First-principles data

[PBE] β-InGaO3, point defect Zn_Ga, 12.5% Zn-doped (remark: doubtful: a missing or small moment may come from starting with too little spin, or none): cell spin magnetic moment = 0.000 μB, maximum atom-resolved spin moment = 0.000 μB
[PW91] In2Ga2Se3Te [P3m1, No. 156], point defect Pb_In (site 1 of 2), 1 out of 8 (remark: doubtful: the moment doesn't fit the electron count, so bands are partly filled on this k-mesh): cell spin magnetic moment = 0.572 μB, maximum atom-resolved spin moment = 0.139 μB
[PBEsol] MgZn5O6 [R3, No. 146], neutral point defect V_Zn (site 3 of 3), cell size N_atoms = 24 (remark: doubtful: the moment doesn't fit the electron count, so bands are partly filled on this k-mesh): cell spin magnetic moment = 1.101 μB, maximum atom-resolved spin moment = 0.255 μB
[RPBE+D3] Ga4TeSe2S [P3m1], Ge substituting for Ga (site 3 of 4), 1 in 16 (remark: doubtful): cell spin magnetic moment = 0.049 μB, maximum atom-resolved spin moment = 0.008 μB
[LDA] YSc4N5 [C2/m], neutral Sc vacancy (site 2 of 2), 30-atom cell (remark: doubtful: the moment doesn't fit the electron count, so bands are partly filled on this k-mesh): cell spin magnetic moment = 1.149 μB, maximum atom-resolved spin moment = 0.236 μB
[PBE] K6MnSe4 [P6_3mc, No. 186], neutral point defect V_Se (7-fold site), cell size N_atoms = 44: cell spin magnetic moment = 20 μB, maximum atom-resolved spin moment = 4.756 μB
[r2SCAN+rVV10] GeSe, point defect Sb_Ge in a sheet, 1 out of 16 (remark: doubtful): cell spin magnetic moment = 1 μB
[PBE] Ti5SiN8 [I-4, No. 82], point defect Ga_Ti (site 1 of 2), 1 out of 10 (remark: doubtful: the moment doesn't fit the electron count, so bands are partly filled on this k-mesh): cell spin magnetic moment = 0.698 μB, maximum atom-resolved spin moment = 0.042 μB
[LAK] beta-GaAlO3 [C2/m], N substituting for O (next to 3 Al and 1 Ga), 16.7% N: cell spin magnetic moment = 1 μB, maximum atom-resolved spin moment = 0.546 μB
[PBE+D3(BJ)] PdBr2 [C2/c, No. 15], point defect Te_Br, 4.17% Te-doped: cell spin magnetic moment = 1 μB, maximum atom-resolved spin moment = 0.310 μB
[PBEsol] HCdOCl [P6_3mc, No. 186], neutral point defect V_H, cell size N_atoms = 32: cell spin magnetic moment = 1 μB, maximum atom-resolved spin moment = 0.735 μB
[AM05] K3TaO8 [I-42m, No. 121], point defect Hf_Ta, 1 out of 4: cell spin magnetic moment = 1 μB, maximum atom-resolved spin moment = 0.100 μB
[r2SCAN] LiMnVO4 [Cmcm, No. 63], point defect N_O (4-fold site), 12.5% N-doped (remark: not the ground state): cell spin magnetic moment = 9 μB, maximum atom-resolved spin moment = 3.647 μB
[optB86b-vdW] full-Heusler NbFe2Al [Fm-3m], neutral Nb-on-Al antisite, 32-atom cell (remark: doubtful): cell spin magnetic moment = 0.089 μB
[PBEsol] ordered Sc0.75In0.25N [Cmmm, No. 65], neutral point defect V_Sc (site 2 of 2), cell size N_atoms = 32 (remark: doubtful: the moment doesn't fit the electron count, so bands are partly filled on this k-mesh): cell spin magnetic moment = 1.956 μB, maximum atom-resolved spin moment = 0.209 μB
[BLYP+D3] Ga2PAs [R3m], Sn substituting for As (site 2 of 2), 1 in 8 (remark: doubtful: the moment doesn't fit the electron count, so bands are partly filled on this k-mesh): cell spin magnetic moment = 0.554 μB, maximum atom-resolved spin moment = 0.157 μB
[PBEsol] Cs6AuCuO2 [P-6m2, No. 187], neutral point defect V_O, cell size N_atoms = 30 (remark: doubtful): cell spin magnetic moment = 0.243 μB, maximum atom-resolved spin moment = 0.003 μB
[LDA] InAlO3 [P6_3/mmc, No. 194], neutral point defect In_i, cell size N_atoms = 30 (remark: doubtful: the moment doesn't fit the electron count, so bands are partly filled on this k-mesh): cell spin magnetic moment = 0.875 μB, maximum atom-resolved spin moment = 0.179 μB
[PBE] BeZnO2 [P3m1], neutral Zn vacancy, 36-atom cell (remark: doubtful: the moment doesn't fit the electron count, so bands are partly filled on this k-mesh): cell spin magnetic moment = 1.856 μB, maximum atom-resolved spin moment = 0.252 μB
[vdW-DF2] Mg2GeSiO6 [R3, No. 146], neutral point defect V_Ge, cell size N_atoms = 40: cell spin magnetic moment = 4 μB, maximum atom-resolved spin moment = 0.578 μB
[RPBE+D3] ilmenite-type LiAsO3, point defect Sn_As, 1 out of 8: cell spin magnetic moment = 1 μB, maximum atom-resolved spin moment = 0.057 μB
[r2SCAN+D3(BJ)] ordered SnS1.75Se0.25 [P3m1, No. 156], point defect As_S (site 3 of 7), 1 out of 21: cell spin magnetic moment = 1 μB, maximum atom-resolved spin moment = 0.291 μB
[r2SCAN] ordered In0.8Ga0.2P [Cm, No. 8], neutral point defect In_P (site 1 of 5), cell size N_atoms = 30 (remark: doubtful): cell spin magnetic moment = 0.124 μB, maximum atom-resolved spin moment = 0.008 μB
[LDA] rutile TiO2, neutral point defect V_Ti, cell size N_atoms = 24 (remark: doubtful: the moment doesn't fit the electron count, so bands are partly filled on this k-mesh): cell spin magnetic moment = 3.61 μB, maximum atom-resolved spin moment = 0.394 μB
[PBEsol] ZnO [P4_2/mnm, No. 136], point defect N_O, 1 out of 16: cell spin magnetic moment = 0.927 μB, maximum atom-resolved spin moment = 0.286 μB
[rev-vdW-DF2] Sc2MnGeTe5 [P3m1, No. 156], neutral point defect V_Te (site 3 of 5), cell size N_atoms = 36 (remark: doubtful: the moment doesn't fit the electron count, so bands are partly filled on this k-mesh): cell spin magnetic moment = 18.22 μB, maximum atom-resolved spin moment = 4.046 μB
[r2SCAN] LiScBi2O7 [C2, No. 5], point defect N_O (site 3 of 4), 14.3% N-doped: cell spin magnetic moment = 1 μB, maximum atom-resolved spin moment = 0.411 μB
[r2SCAN+rVV10] W2SSeTe2 [P3m1, No. 156], point defect As_S, 1 out of 4 (remark: doubtful: the moment doesn't fit the electron count, so bands are partly filled on this k-mesh): cell spin magnetic moment = 0.561 μB, maximum atom-resolved spin moment = 0.072 μB
[PBE] ordered Ge0.25Si0.75O2 [Cmmm, No. 65], point defect Ag_Si (site 2 of 2), 1 out of 6 (remark: doubtful): cell spin magnetic moment = 0.500 μB, maximum atom-resolved spin moment = 0.175 μB
[rSCAN] ordered Ge0.75Si0.25O2 [Cmmm, No. 65], point defect Bi_Ge (site 1 of 2), 1 out of 6 (remark: doubtful): cell spin magnetic moment = 0.348 μB, maximum atom-resolved spin moment = 0.082 μB
[SCAN] In2GaAlO6 [P-6m2], neutral In vacancy, 30-atom cell: cell spin magnetic moment = 3 μB, maximum atom-resolved spin moment = 0.322 μB
[LDA] ordered HfS0.25Se1.75 [P1, No. 1], point defect Bi_Se (site 5 of 7), 1 out of 14 (remark: doubtful: the moment doesn't fit the electron count, so bands are partly filled on this k-mesh): cell spin magnetic moment = 0.598 μB, maximum atom-resolved spin moment = 0.097 μB